First-principles data

* InScTe3 (R3m, No. 160), temperature: 300: Boltzmann equation in PET-MAD, on a structure that the potential relaxed and DFT didn't proportion of lattice thermal conductivity due to interband phonon tunnelling at room temperature (Boltzmann transport, machine-learned interatomic potential) 0.75 %, four-phonon scattering rate normalized to the total rate for heat-carrying phonons at room temperature (BTE with MLP force constants) 10.1 %, phonon MFP at 50% of cumulative κL at room temperature from the Boltzmann transport equation with an MLIP 43.8 nm, κL along a at room temperature (MLIP, BTE) 6.11 W/(m·K), b-axis lattice thermal conductivity at room temperature (machine-learned interatomic potential, phonon BTE) 6.11 W/(m·K), lattice thermal conductivity κL in the c direction at room temperature from the phonon BTE with a machine learning interatomic potential 1.23 W/(m·K)
* Al5Cu5Pr2 (Pmmm, No. 47): r²SCAN shear elastic modulus 65 GPa, Young's modulus of elasticity 162 GPa
* Cu2Mg (P6_3/mmc, No. 194), (11-23)-oriented surface: r²SCAN surface energy per unit area 1.45 J/m²
* Ti2SrBaO6 (I4mm, No. 107), element: O, hole: whole: r2SCAN, with a whole hole first inflection point of the O K-edge with a full core hole 530.1 eV, photon energy of the first O K-edge NEXAFS peak (FCH) 530.7 eV, absorption cross-section at the first O K-edge peak with a full core hole 0.653 Mb, O K-edge XANES main peak position with a full core hole 535.1 eV